DFT results

[MACE-MPA-0 (machine-learned potential)] anatase HfO2 (I41/amd): energy relative to the fluorite structure = -68.21 meV/atom
[GGA-PBE] barium lutetium aluminum germanide (BaLuAl4Ge4) (P2/m): mean distance from the Ba site to its 12 nearest neighbours = 3.410 Å
[GGA-PBE] tin sulfide (SnS2) (Fd-3m), ε_biax = +1% in the (001) plane (remark: doubtful): static dielectric constant = 14 [experiment: unstrained SnS2 (P-3m1): static permittivity 6.2 (along c, infrared reflectivity)]
[HSE06@PBE] CsF6GeRb (P3m1): calculated band gap = 8.1 eV